{"compound": "KMn2Cu2AsSe2", "space_group": "P4mm, No. 99", "method": "r²SCAN", "largest altermagnetic splitting [eV]": 0.64, "mean altermagnetic splitting [eV]": 0.148, "lead of the best altermagnetic order over the best other [meV per magnetic atom]": 0.3}
{"compound": "YMoO3", "space_group": "Pnma, No. 62", "method": "r2SCAN+U", "largest altermagnetic splitting [eV]": 0.17, "mean altermagnetic splitting [eV]": 0.023, "lead of the best altermagnetic order over the best other [meV per magnetic atom]": 3.8}
{"compound": "Y2Fe2O5F2", "space_group": "I41/amd, No. 141", "method": "r²SCAN", "largest altermagnetic splitting [eV]": 0.46, "mean altermagnetic splitting [eV]": 0.116, "lead of the best altermagnetic order over the best other [meV per magnetic atom]": 36.1}
{"compound": "FeO (iron monoxide)", "space_group": "P42/mmc, No. 131", "method": "r2SCAN+U", "largest altermagnetic splitting [eV]": 1.96, "mean altermagnetic splitting [eV]": 0.614, "lead of the best altermagnetic order over the best other [meV per magnetic atom]": 3.3}
{"compound": "LiFe2O3", "space_group": "Pnna", "method": "r2SCAN+U", "largest altermagnetic splitting [eV]": 1.29, "mean altermagnetic splitting [eV]": 0.385, "lead of the best altermagnetic order over the best other [meV per magnetic atom]": 14.7}
{"compound": "Cu2O(SO4) (copper(II) oxysulfate)", "space_group": "I41/amd, No. 141", "method": "r2SCAN+U", "largest altermagnetic splitting [eV]": 0.37, "mean altermagnetic splitting [eV]": 0.089, "lead of the best altermagnetic order over the best other [meV per magnetic atom]": 2.9}
{"compound": "NdCuMnTe3", "space_group": "Cmcm, No. 63", "method": "r²SCAN", "largest altermagnetic splitting [eV]": 0.28, "mean altermagnetic splitting [eV]": 0.059, "lead of the best altermagnetic order over the best other [meV per magnetic atom]": 0.2}
{"compound": "orthorhombic YFeO3", "space_group": "Pnma", "method": "r²SCAN", "largest altermagnetic splitting [eV]": 0.10, "mean altermagnetic splitting [eV]": 0.019, "lead of the best altermagnetic order over the best other [meV per magnetic atom]": 35.7}
{"compound": "beta-MnO2", "space_group": "P42/mnm", "method": "r2SCAN+U", "largest altermagnetic splitting [eV]": 0.62, "mean altermagnetic splitting [eV]": 0.087, "lead of the best altermagnetic order over the best other [meV per magnetic atom]": 0.1}
{"compound": "FeAlTeO6", "space_group": "P-421m, No. 113", "method": "r²SCAN", "largest altermagnetic splitting [eV]": 0.73, "mean altermagnetic splitting [eV]": 0.189, "lead of the best altermagnetic order over the best other [meV per magnetic atom]": -0.1}
{"compound": "TiRuO4", "space_group": "I41/a", "method": "r2SCAN+U", "largest altermagnetic splitting [eV]": 0.46, "mean altermagnetic splitting [eV]": 0.101, "lead of the best altermagnetic order over the best other [meV per magnetic atom]": 28.4}
{"compound": "AlV2O4", "space_group": "P212121, No. 19", "method": "r2SCAN+U", "largest altermagnetic splitting [eV]": 0.04, "mean altermagnetic splitting [eV]": 0.006, "lead of the best altermagnetic order over the best other [meV per magnetic atom]": 1.7}
{"compound": "SnTcO4", "space_group": "I41md, No. 109", "method": "r²SCAN", "largest altermagnetic splitting [eV]": 0.66, "mean altermagnetic splitting [eV]": 0.137, "lead of the best altermagnetic order over the best other [meV per magnetic atom]": 21.3}
{"compound": "manganese metatitanate-II", "method": "r²SCAN", "largest altermagnetic splitting [eV]": 0.07, "mean altermagnetic splitting [eV]": 0.015, "lead of the best altermagnetic order over the best other [meV per magnetic atom]": 4.7}
{"compound": "Mn2O(PO4)", "space_group": "C2/c", "method": "r2SCAN+U", "largest altermagnetic splitting [eV]": 0.29, "mean altermagnetic splitting [eV]": 0.067, "lead of the best altermagnetic order over the best other [meV per magnetic atom]": 0.0}
{"compound": "Fe2MoO6", "space_group": "I41md, No. 109", "method": "r2SCAN+U", "largest altermagnetic splitting [eV]": 0.44, "mean altermagnetic splitting [eV]": 0.107, "lead of the best altermagnetic order over the best other [meV per magnetic atom]": 12.1}
{"compound": "ZrRuO4", "space_group": "I41md, No. 109", "method": "r²SCAN", "largest altermagnetic splitting [eV]": 0.65, "mean altermagnetic splitting [eV]": 0.220, "lead of the best altermagnetic order over the best other [meV per magnetic atom]": 14.5}
{"compound": "K2AgCuF6", "space_group": "P21/c, No. 14", "method": "r2SCAN+U+rVV10", "largest altermagnetic splitting [eV]": 0.30, "mean altermagnetic splitting [eV]": 0.052, "lead of the best altermagnetic order over the best other [meV per magnetic atom]": 7.6}
{"compound": "LaMoO3", "space_group": "R-3c, No. 167", "method": "r2SCAN+U", "largest altermagnetic splitting [eV]": 0.13, "mean altermagnetic splitting [eV]": 0.027, "lead of the best altermagnetic order over the best other [meV per magnetic atom]": 31.2}
{"compound": "MnRhO4", "space_group": "I41md, No. 109", "method": "r²SCAN", "largest altermagnetic splitting [eV]": 0.39, "mean altermagnetic splitting [eV]": 0.060, "lead of the best altermagnetic order over the best other [meV per magnetic atom]": 1.3}